monoclinic AlTa3C4 in C2/m
functional: r2SCAN
computed band gap E_g: 0.0 eV